Computed values

According to rev-vdW-DF2, Ir(CH₃C(O)CC(CH₃)O)(CO)₂(ads) on Ir(211) (remark: some starts fell apart, so it may be short-lived) has a shortest bond from adsorbate Ir to surface Ir of 2.68 Å, a shortest interfacial C–Ir bond, adsorbate C to surface Ir of 1.97 Å, a shortest interfacial O–Ir bond, adsorbate O to surface Ir of 2.12 Å, a maximum C–C bond distance in the adsorbate of 1.51 Å, an Ir–O bond length in the adsorbate of 2.20 Å and a longest C-O bond length in the adsorbate of 1.28 Å.